Simulation summary

formula; symmetry; system; method; remark; min. Ba-O distance at max. stress (neighbors defined at zero strain) [angstrom]; max. Ba-O interatomic distance at max. stress (zero-strain neighbor list) [angstrom]; min. Ti-O distance at max. stress (neighbors defined at zero strain) [angstrom]; max. Ti-O interatomic distance at max. stress (zero-strain neighbor list) [angstrom]
barium metatitanate; P4mm, tetragonal; tetragonal perovskite structure, in shear on (010) along [100], other stresses relaxed; r²SCAN; in r2SCAN the structure is unstable, or nearly so, even before it's strained; 2.57; 3.17; 1.77; 2.14